DFT results

amorphous Ge35Sb15Se50 by r²SCAN+rVV10 (remark: a learned potential made the glass) → density 4.965 g/cm³, Young's modulus 27.1 GPa, mean coordination 2.89, mean bond length 2.534 Å, formation energy -0.117 eV/atom
amorphous Sn0.39Ga0.23In0.21Mg0.17O1.61 by r²SCAN+rVV10 (remark: a learned potential made the glass) → density 5.964 g/cm³, Young's modulus 113 GPa, mean coordination of the cations 5.36, mean bond length 2.049 Å, formation energy -1.97 eV/atom
amorphous La0.3Y0.28Zr0.23Sr0.19O1.52 by r²SCAN+rVV10 (remark: a learned potential made the glass) → density 5.422 g/cm³, Young's modulus 86.2 GPa, mean coordination of the cations 6.21, mean bond length 2.351 Å, formation energy -3.62 eV/atom
amorphous Hf0.92Si0.08OxNy (N/(N+O) = 0.16) by r²SCAN+rVV10 (remark: a learned potential made the glass) → density 9.263 g/cm³, Young's modulus 159 GPa, mean coordination of the cations 6.11, mean bond length 2.098 Å, formation energy -3.32 eV/atom
amorphous Zr62Hf38 oxynitride with 38% N by r²SCAN+rVV10 (remark: a learned potential made the glass) → density 7.186 g/cm³, Young's modulus 154 GPa, mean coordination of the cations 6.08, mean bond length 2.147 Å, formation energy -2.87 eV/atom
amorphous Hf0.39Y0.33Al0.28O1.695 by r²SCAN+rVV10 (remark: a learned potential made the glass) → density 6.549 g/cm³, Young's modulus 135 GPa, mean coordination of the cations 5.87, mean bond length 2.116 Å, formation energy -3.65 eV/atom
amorphous La0.62Hf0.38OxNy (N/(N+O) = 0.35) by r²SCAN+rVV10 (remark: a learned potential made the glass) → density 7.253 g/cm³, Young's modulus 92.1 GPa, mean coordination of the cations 5.76, mean bond length 2.346 Å, formation energy -2.94 eV/atom
amorphous Ni64Ti17Zr19 by r²SCAN (remark: a learned potential made the glass) → density 7.674 g/cm³, mean coordination 12.0, mean bond length 2.672 Å, formation energy -0.324 eV/atom
amorphous Ge17Sb11Te72 by r²SCAN+rVV10 (remark: a learned potential made the glass) → density 5.552 g/cm³, Young's modulus 19.8 GPa, mean coordination 2.63, mean bond length 2.763 Å, formation energy 0.0520 eV/atom
amorphous Al0.36Hf0.24Ti0.22Ta0.18O1.91 by r²SCAN+rVV10 (remark: a learned potential made the glass) → density 6.062 g/cm³, Young's modulus 130 GPa, mean coordination of the cations 5.49, mean bond length 1.959 Å, formation energy -3.31 eV/atom
amorphous Se67Si33 by r²SCAN+rVV10 (remark: a learned potential made the glass) → density 3.247 g/cm³, Young's modulus 12.0 GPa, mean coordination 2.66, mean bond length 2.292 Å, formation energy -0.390 eV/atom
amorphous Si0.73Ge0.22Zn0.05O1.95 by r²SCAN+rVV10 (remark: a learned potential made the glass) → density 2.723 g/cm³, Young's modulus 63.4 GPa, mean coordination of the cations 3.98, mean bond length 1.662 Å, formation energy -2.63 eV/atom
amorphous Si0.71La0.29O1.855 by r²SCAN+rVV10 (remark: a learned potential made the glass) → density 3.615 g/cm³, Young's modulus 65.2 GPa, mean coordination of the cations 4.80, mean bond length 1.974 Å, formation energy -3.21 eV/atom
amorphous Si0.68B0.27Zr0.05OxNy (N/(N+O) = 0.59) by r²SCAN+rVV10 (remark: a learned potential made the glass) → density 2.822 g/cm³, Young's modulus 155 GPa, mean coordination of the cations 3.80, mean bond length 1.676 Å, formation energy -1.70 eV/atom
amorphous Ge27Si20Te53 by r²SCAN+rVV10 (remark: a learned potential made the glass) → density 4.829 g/cm³, Young's modulus 26.7 GPa, mean coordination 2.92, mean bond length 2.594 Å, formation energy 0.0571 eV/atom
amorphous Ta0.81Pb0.19O2.215 by r²SCAN+rVV10 (remark: a learned potential made the glass) → density 7.731 g/cm³, Young's modulus 68.0 GPa, mean coordination of the cations 5.69, mean bond length 2.087 Å, formation energy -2.84 eV/atom
amorphous Ti51Sr42Ta7 oxide by r²SCAN+rVV10 (remark: a learned potential made the glass) → density 4.458 g/cm³, Young's modulus 75.9 GPa, mean coordination of the cations 6.12, mean bond length 2.259 Å, formation energy -3.36 eV/atom
amorphous Al0.75Mg0.25OxNy (N/(N+O) = 0.24) by r²SCAN+rVV10 (remark: a learned potential made the glass) → density 3.009 g/cm³, Young's modulus 163 GPa, mean coordination of the cations 4.37, mean bond length 1.884 Å, formation energy -2.66 eV/atom
amorphous Si62Ge32Al6 oxide by r²SCAN+rVV10 (remark: a learned potential made the glass) → density 2.767 g/cm³, Young's modulus 62.0 GPa, mean coordination of the cations 4.00, mean bond length 1.669 Å, formation energy -2.56 eV/atom
amorphous Ge29Ga14Te57 by r²SCAN+rVV10 (remark: a learned potential made the glass) → density 5.374 g/cm³, Young's modulus 26.7 GPa, mean coordination 3.00, mean bond length 2.696 Å, formation energy -0.0620 eV/atom
amorphous Ge50S16Te34 by r²SCAN+rVV10 (remark: a learned potential made the glass) → density 4.978 g/cm³, Young's modulus 31.5 GPa, mean coordination 3.03, mean bond length 2.590 Å, formation energy -0.00346 eV/atom
amorphous Ni81P19 by r²SCAN (remark: a learned potential made the glass) → density 8.241 g/cm³, mean coordination 11.9, mean bond length 2.455 Å, formation energy -0.229 eV/atom
amorphous In0.46Ga0.28Zn0.2Zr0.06O1.43 by r²SCAN+rVV10 (remark: a learned potential made the glass) → density 6.091 g/cm³, Young's modulus 105 GPa, mean coordination of the cations 5.08, mean bond length 2.061 Å, formation energy -1.94 eV/atom
amorphous Al76Lu16Y8 oxide by r²SCAN+rVV10 (remark: a learned potential made the glass) → density 4.487 g/cm³, Young's modulus 135 GPa, mean coordination of the cations 4.95, mean bond length 1.948 Å, formation energy -3.37 eV/atom